First-principles data

compound; space group; method; bulk modulus [GPa]
Co4YCaGe4; P4/mmm; DFT-r2SCAN; 98
Hf3Fe8Zn; R3m; DFT-r2SCAN; 142
AlAg2AsS4; P1; DFT-r2SCAN; 27
SnMgSr; P4/nmm; DFT-r2SCAN; 39
Sn3PtS8; R-3m; r²SCAN+rVV10; 37
Sn2La5NTe; P4/mmm; r²SCAN+rVV10; 62
MnV2O6; C2/m; r²SCAN+U; 39
Gd3NSe3; Pnma; DFT-r2SCAN; 62
Zr8O2N3; C2/m; DFT-r2SCAN; 187
Ti3C2Sb; P63/mmc; DFT-r2SCAN; 169
AlInS3; Cmc2_1; r²SCAN+rVV10; 40
HfMgSc2; R-3m; DFT-r2SCAN; 61
AgMgY3; Cmcm; DFT-r2SCAN; 50
GaTi2Ge3; Amm2; DFT-r2SCAN; 119
Y2Ni4AlGe3; P-4m2; DFT-r2SCAN; 133
Ho2SiO4Se; Pbcm; DFT-r2SCAN; 123
Zn8Ta; I4/mmm; DFT-r2SCAN; 114
In3Ag2RhY3; P-62m; DFT-r2SCAN; 86
Ir3MnY2P4; P-4m2; DFT-r2SCAN; 163
PdCaAs; I4_1md; DFT-r2SCAN; 82
MnHf3Se6; R-3; DFT-r2SCAN; 54
Pt4NiV; Cmmm; DFT-r2SCAN; 250
CrCaBaF7; P2/c; r²SCAN+U; 65
Ni8Mo; I4/mmm; DFT-r2SCAN; 235